First-principles data

We ran LAK on r2SCAN geometries on an O atom (bonded to 1 In, 2 Ga and 1 Zn; to 1 In, 1 Ga and 1 Zn without the defect; 2.60 Å from the defect) at interstitial H (charge -1; as H on metal; nearest metals Ga at 1.6 Å, Ga at 1.8 Å, Ga at 2.8 Å, In at 3.0 Å and Ga at 3.2 Å) in a-In–Ga–Zn–O with cation ratio In:Ga:Zn = 1:2:1 (remark: such values missed their lab check; a learned potential made the glass; usually not the lowest form at this charge) and found that its quadrupole coupling C_Q of ¹⁷O is 1.01 MHz.
When an O atom (bonded to 3 In and 1 Zn; 3.64 Å from the defect) at interstitial H (charge -1; as a hydroxyl; nearest metals Ga at 2.5 Å, Zn at 2.5 Å, Zn at 2.6 Å, Ga at 2.7 Å and In at 2.9 Å) in a-In–Ga–Zn–O with cation ratio In:Ga:Zn = 1:3:2 is calculated with LAK on r2SCAN geometries (remark: such values missed their lab check; a learned potential made the glass; metals trap two of the electrons, and in HSE06 such forms are almost never as stable as charge +1; includes a lasting rearrangement of the glass), the quadrupole coupling C_Q of ¹⁷O is -1.58 MHz.